Simulation summary

intermetallic Sn3CuAg2 in R-3c was studied in DFT-PBEsol, where its computed band gap equals 0.00 eV. Within DFT-r2SCAN, zirconium telluride (Zr2Te) in Cmcm (biaxially strained by +3% in the (010) plane) is found to have a computed band gap of 0.00 eV. AlBa2GaH2Sn2 in P3m1 was studied in DFT-HSE06, where its computed band gap equals 0.97 eV. ReMoPSb3 in Cm was studied in DFT-HSE06, where its computed band gap equals 0.00 eV. Within DFT-HSE06, calcium silver gold phosphide (Ca2Ag7AuP4) in Pm (biaxially strained by +1.2% in the (001) plane) is found to have a computed band gap of 0.00 eV. Ge5PbSe8 in C2/m was studied in DFT-HSE06, where its computed band gap equals 0.00 eV. barium erbium manganese oxide (BaEr2MnO5) in Immm was studied in DFT-HSE06, where its computed band gap equals 0.00 eV. intermetallic Pd2Au3CoIn3 in P-62m (under 5 GPa pressure) was studied in DFT (LDA), where its computed band gap equals 0.00 eV. Within LDA (VWN), ClHSTi in R3m (biaxially strained by +1.6% in the (0001) plane) is found to have a computed band gap of 1.12 eV. Within DFT-PBEsol, beryllium mercury zinc selenide (Be3HgZn3Se7) in R3m (keeping the Be3HgZn3S7 lattice) is found to have a computed band gap of 1.03 eV. AsLu2Te in P-6m2 was studied in HISS+SOC, where its computed band gap equals 0.00 eV. Within vdW-DF3-opt1, intermetallic Ta3Nb4 in R3m (keeping the Ta3Mo4 lattice) is found to have a computed band gap of 0.00 eV. Within DFT-r2SCAN, AlIn3N2Sb2 in Pmm2 is found to have a computed band gap of 0.00 eV. Within DFT-HSE06, sodium lithium zinc oxide (NaLiZnO2) in P3m1 is found to have a computed band gap of 3.38 eV. When unstrained BaO (phase not stated) is measured, the band gap is 3.8 eV (123 to 303 K). B8 barium oxide (biaxially strained by -1% in the (10-10) plane) was studied in DD-PBE0, where its computed band gap equals 4.26 eV. Within DFT-HSE06, Y3AsS in P21/m (on the lattice of Sc3AsS) is found to have a computed band gap of 0.00 eV.